Q: What does r2SCAN give for NbAuGa in P2_1/m?
A: The absolute value of the nuclear quadrupole coupling constant of gold is 44.0 MHz and the highest Au NQR frequency is 22.0 MHz.

Q: What does r2SCAN+rVV10 shifted to the HSE06 gap give for C30H28N2O4S4 in P-1?
A: The α_dir(589 nm) is 21 per μm.

Q: What does HSE06 give for Li2Cu2PaTe4 in C2/m?
A: The theoretical direct band gap is 0.37 eV.

Task: estimate the r2SCAN result for Sr2Zn in C2/m.
Answer: magnetization M 0.04 μB/atom

Q: What does r2SCAN+rVV10 give for Rb3Ag2CuCl8 in C2/m?
A: The theoretical direct band gap is 0.69 eV.

Task: estimate the r2SCAN result for FeAl2Si2 in C2/m.
Answer: Fe 3d partial density of states at the Fermi level per eV per Fe atom 0.57, Al 3p partial density of states at the Fermi level per eV per Al atom 0.11 and Si 3p partial density of states at the Fermi level per eV per Si atom 0.16

Q: What does HSE06 with a spin-orbit shift give for Bi2Se3/antimonene bilayer (remark: unreliable, as it has next to no gap)?
A: The theoretical energy gap of the bottom layer is 1.466 eV and the theoretical energy gap of the top layer is 0.792 eV.

Task: estimate the r2SCAN with HSE06 band edges result for Ti_La in hexagonal La2O3 (remark: this method failed its lab check on such levels).
Answer: (2-/3-) charge transition level below the CBM 0.16 eV

Q: What does r2SCAN + spin-orbit coupling give for Sc2FeIr9 in P4/mmm?
A: The MCA constant is 2.10 MJ/m³ and the magnetocrystalline anisotropy (MCA) is 2.3 meV per magnetic atom.

Task: estimate the r2SCAN+rVV10 with HSE06 band edges result for Nb_Sn in Sn(IO3)4 in P-1 (in equilibrium with the host's decomposition products).
Answer: formation energy (EF = Eg/2) 0.74 eV

Q: What does HSE06 give for CoGaRhO4 in P4_122?
A: The max abs(m) in Co atomic spheres is 2.62 Bohr magnetons.

Task: estimate the r2SCAN + spin-orbit coupling result for MnCrTe3 in R-3.
Answer: Mn orbital magnetic moment (spin quantization axis along c) 0.041 Bohr magnetons, Cr orbital magnetic moment (spin quantization axis along c) 0.015 Bohr magnetons, Te orbital magnetic moment (spin quantization axis along c) 0.038 Bohr magnetons, local orbital moment on Mn for spin quantisation along the a axis 0.045 Bohr magnetons, local orbital moment on Cr for spin quantisation along the a axis 0.016 Bohr magnetons and local orbital moment on Te for spin quantisation along the a axis 0.035 Bohr magnetons

Q: What does r2SCAN + spin-orbit coupling give for Gd2Co7-type La2Ni7?
A: The MCA constant is 0.040 MJ/m³ and the magnetocrystalline anisotropy (MCA) is 0.0094 meV per magnetic atom.

Task: estimate the r2SCAN + spin-orbit coupling result for CoIrPt6 in I4/mmm.
Answer: Co orbital magnetic moment (spin quantization axis along c) 0.049 Bohr magnetons, Ir orbital magnetic moment (spin quantization axis along c) 0.096 Bohr magnetons, local orbital moment on Co for spin quantisation along the a axis 0.033 Bohr magnetons and local orbital moment on Ir for spin quantisation along the a axis 0.044 Bohr magnetons

Q: What does r2SCAN+rVV10 give for the 197Au Mössbauer spectrum of SrAu2Bi2 in I4/mmm?
A: The Au quadrupole splitting is -2.67 mm/s, the Vzz(Au) is -25.1 ×10²¹ V/m² and the asymmetry parameter of the electric field gradient at Au is 0.00.

Q: What does r2SCAN give for the 197Au Mössbauer spectrum of NiCu4Au in C2/m?
A: The Au quadrupole splitting is -1.10 mm/s, the Vzz(Au) is -9.84 ×10²¹ V/m² and the asymmetry parameter of the electric field gradient at Au is 0.58.